At the MACE-MPA-0 (machine-learned potential) level, gray tin (Sn) ((001) in-plane biaxial strain of +1%, no out-of-plane cell relaxation) shows an energy relative to the unstrained cell of 1.718 meV/atom and a mean in-plane stress, positive in tension of 0.751 GPa. At the PET-OMat-S (machine-learned potential) level, the Li-Hg compound LiHg3 (space group P6_3/mmc, No. 194) (+2.4% equibiaxial strain in (0001)) shows an energy relative to the unstrained cell of 2.197 meV/atom and a mean in-plane stress, positive in tension of 0.538 GPa. According to rigid-ion Morse (force field), CoNiO2 (cobalt nickel oxide) (space group R-3m, No. 166) ((0001) in-plane biaxial strain of -3.6%, no out-of-plane cell relaxation) has an energy relative to the unstrained cell of 35.77 meV/atom and a mean in-plane stress, positive in tension of -18.58 GPa. According to PBEsol+D3, zinc-blende AlP (space group F-43m, No. 216) (+1.6% [110] uniaxial strain, lateral dimensions fixed) has an energy relative to the unstrained cell of 2.525 meV/atom and a uniaxial stress, positive in tension of 2.421 GPa. At the DFT (PBEsol) level, Mn2FePtNi4 (space group Pmm2) (+3% biaxial strain in the (010) plane, other dimensions held) (remark: doubtful) shows an energy relative to the unstrained cell of 23.90 meV/atom. At the PET-OMat-S (machine-learned potential) level, VTiTaC3 (space group I4mm) (-1.6% biaxial strain in the (001) plane) shows an energy relative to the unstrained cell of 11.30 meV/atom and a mean in-plane stress, positive in tension of -11.48 GPa. At the PET-OMAD-S (machine-learned potential) level, the Ca-Cu compound CaCu5 (space group P6/mmm, No. 191) (+1.5% equibiaxial strain in (0001)) shows an energy relative to the unstrained cell of 3.036 meV/atom and a mean in-plane stress, positive in tension of 2.204 GPa. At the DFT-LDA level, ordered Sn0.5Ge0.1Si0.4 (space group Imm2, No. 44) (-3% equibiaxial strain in (001)) shows an energy relative to the unstrained cell of 17.11 meV/atom and a mean in-plane stress, positive in tension of -3.499 GPa. According to MACE-MPA-0 (machine-learned potential), MgGeO3 (space group C2/m, No. 12) (-1% equibiaxial strain in (001)) has an energy relative to the unstrained cell of 1.846 meV/atom and a mean in-plane stress, positive in tension of -2.659 GPa. At the MACE-MPA-0 (machine-learned potential) level, SnGeSi10 (space group Cm, No. 8) (-2% equibiaxial strain in (100)) shows an energy relative to the unstrained cell of 9.789 meV/atom and a mean in-plane stress, positive in tension of -3.635 GPa. At the PBE+D3(BJ) level, Mo2SSe2Te (space group P3m1) (-2.25% uniaxial strain along [0001]) shows an energy relative to the unstrained cell of 2.703 meV/atom and a uniaxial stress, positive in tension of -1.816 GPa. According to DFT (r2SCAN), Ba2BiTaO6 (space group I4/m) (+1.2% uniaxial strain along [001]) has an energy relative to the unstrained cell of 1.543 meV/atom and a uniaxial stress, positive in tension of 2.565 GPa. At the DFT (PBE) level, ZnIn2Se4 (space group I-4) (+1% biaxial strain in the (001) plane) shows an energy relative to the unstrained cell of 0.769 meV/atom and a mean in-plane stress, positive in tension of 0.428 GPa. At the SevenNet-l3i5 (machine-learned potential) level, ordered Ta0.5Nb0.5P (space group Imm2, No. 44) (+1.6% equibiaxial strain in (001)) shows an energy relative to the unstrained cell of 9.339 meV/atom and a mean in-plane stress, positive in tension of 5.779 GPa. According to DFT (PBE), an atomically thin sheet of HfSTe (+0.5% in-plane biaxial strain) has an energy relative to the unstrained cell of 0.430 meV/atom and a mean in-plane stress, positive in tension of 0.358 N/m. According to PET-OMat-S (machine-learned potential), In2GaPSb2 (space group Imm2) (+1.8% shear strain between [100] and [001]) has an energy relative to the unstrained cell of 1.028 meV/atom and a shear stress of 0.593 GPa. At the PET-OMat-S (machine-learned potential) level, Cd2SO (space group P4/mmm, No. 123) (+1% equibiaxial strain in (110)) shows an energy relative to the unstrained cell of 1.445 meV/atom and a mean in-plane stress, positive in tension of 1.312 GPa. At the DFT (PBEsol) level, ordered Ta0.5Nb0.5As0.25P0.75 (space group Pmm2, No. 25) (uniaxial strain ε = -1.2% along [100]) shows an energy relative to the unstrained cell of 1.829 meV/atom and a uniaxial stress, positive in tension of -3.033 GPa. At the PET-OMat-S (machine-learned potential) level, the Ag-Cu-Ni-Sn compound Ag4CuNiSn2 (space group Pm, No. 6) ((010) in-plane biaxial strain of -3.6%, no out-of-plane cell relaxation) shows an energy relative to the unstrained cell of 27.91 meV/atom and a mean in-plane stress, positive in tension of -7.991 GPa. According to PET-OMAD-S (machine-learned potential), Pt2Hg2O7 (platinum mercury oxide) (space group Fd-3m, No. 227) (uniaxial strain ε = -1% along [001]) has an energy relative to the unstrained cell of 0.722 meV/atom and a uniaxial stress, positive in tension of -1.932 GPa. At the rev-vdW-DF2 level, ordered Sn0.5Ge0.5O (space group P4/nmm, No. 129) (uniaxial strain ε = +1% along [110]) shows an energy relative to the unstrained cell of 0.848 meV/atom and a uniaxial stress, positive in tension of 1.897 GPa. At the MACE-MPA-0 (machine-learned potential) level, NaAgSe (sodium silver selenide) (space group P4/nmm, No. 129) (-1.5% equibiaxial strain in (001)) shows an energy relative to the unstrained cell of 1.733 meV/atom and a mean in-plane stress, positive in tension of -0.863 GPa. At the PET-OMat-S (machine-learned potential) level, ordered Ta0.375Nb0.625N (space group P3m1, No. 156) (-3% equibiaxial strain in (0001)) shows an energy relative to the unstrained cell of 48.09 meV/atom and a mean in-plane stress, positive in tension of -24.26 GPa. At the GFN1-xTB (tight binding) level, the Ru-Rh compound Ru9Rh (space group P-6m2, No. 187) (+2.4% equibiaxial strain in (0001)) shows an energy relative to the unstrained cell of 20.81 meV/atom and a mean in-plane stress, positive in tension of 8.934 GPa. According to PET-OMAD-S (machine-learned potential), PbBi (space group C2/m) (+0.8% biaxial strain in the (001) plane) (remark: doubtful: it relaxed to a cell whose proportions differ from the given one's by over 8%) has an energy relative to the unstrained cell of 0.731 meV/atom and a mean in-plane stress, positive in tension of 0.438 GPa. At the DFT (PBEsol) level, Y3Sc3InN7 (space group R3m) (-0.75% biaxial strain in the (0001) plane) shows an energy relative to the unstrained cell of 2.040 meV/atom and a mean in-plane stress, positive in tension of -3.244 GPa. At the DFT (PBE) level, rock-salt SnTe ((0001) in-plane biaxial strain of +2.25%, no out-of-plane cell relaxation) shows an energy relative to the unstrained cell of 7.711 meV/atom and a mean in-plane stress, positive in tension of 1.673 GPa. At the PET-OMAD-S (machine-learned potential) level, Zn3S2Se (space group I-4m2, No. 119) (-1.5% equibiaxial strain in (001)) shows an energy relative to the unstrained cell of 2.486 meV/atom and a mean in-plane stress, positive in tension of -1.329 GPa. At the optB88-vdW level, C (space group Fmmm, No. 69) (uniaxial strain ε = +2% along [100]) shows an energy relative to the unstrained cell of 10.88 meV/atom and a uniaxial stress, positive in tension of 19.49 GPa. At the PET-OMat-S (machine-learned potential) level, BiMnO3 (space group R3m) (-3% biaxial strain in the (11-20) plane) shows an energy relative to the unstrained cell of 12.90 meV/atom and a mean in-plane stress, positive in tension of -5.320 GPa. At the rev-vdW-DF2 level, SrBa2F6 (strontium barium fluoride) (space group P-3m1, No. 164) (+1.12% shear, axes [0001] and [11-20]) (remark: doubtful: it includes the strain energy of another functional's geometry) shows an energy relative to the unstrained cell of 0.198 meV/atom. At the MEAM (force field) level, the Co-Pd compound Co7Pd3 (space group P3m1, No. 156) (uniaxial strain ε = +1% along [1-100]) shows an energy relative to the unstrained cell of 0.845 meV/atom and a uniaxial stress, positive in tension of 2.180 GPa.